Within DFT (PBEsol), LaNiSi2 (R3m) (on the lattice of SrNiSi2) is found to have a ρ_ph(300 K) in the ab plane of 35.18 μΩ-cm, a ρ_ph(300 K) along c of 60.02 μΩ-cm, an EPC constant λ of 0.419 and an electron mean free path λ (300 K) of 4.638 nm.